DFT results

MgO with a hydroxylated (111) face carrying bridging OH at an areal density of 13.1 nm⁻², surface O atom (bonded to 3 Mg, and to Mg of the adsorbate; level with the adsorbate-free surface's top heavy atom) beside the adsorbed product of the step O-Mg(C5H5)* + O3 → O-Mg(C5H5O3)* (earlier: MgCp2 binds at O-H and loses Cp as CpH), coverage 1.09 per nm² | r2SCAN+rVV10 (remark: the product may have lower forms) | shortest bond length O-Mg 1.99 Å | longest bond length O-Mg 2.00 Å | bond length O-Mg (to the adsorbate) 1.87 Å